DFT results

Crystal & Space group & Functional & Result \\
\hline
Sr5ZnIn2 & Pbam & r2SCAN & density of electronic states at ε$_F$ 0.23 per eV per atom \\
La$_2$Y$_2$Sn$_2$O & I4/mmm & r2SCAN & shear modulus μ 40.6 GPa; elastic modulus 102 GPa; Poisson's coefficient ν 0.26; theoretical density 6.20 g/cm³; modulus of hydrostatic compression 69.3 GPa; universal elastic anisotropy (A$_U$) 0.44 \\